| Crystal | Symmetry | System | Theory | Remark | Distance from the Au atom to its nearest neighbour, As (charge -2) [Å] | Displacement of the Au atom from the lattice site (charge -2) [Å] |
|---|---|---|---|---|---|---|
| Ga₇AlAs₈ | #216 | Au dopant on a Ga site, atomically ordered alloy, substitution at the 4a Wyckoff site, 4 neighbouring As atoms, average site–As distance 2.46 Å | DD-RSH-CAM | this charge state isn't settled | 2.46 | 0.05 |